{"formula": "monoclinic In2 O3", "sg": "#12", "xc": "r2SCAN", "mean distance from the In site to its first shell of neighbours [Å]": 2.239}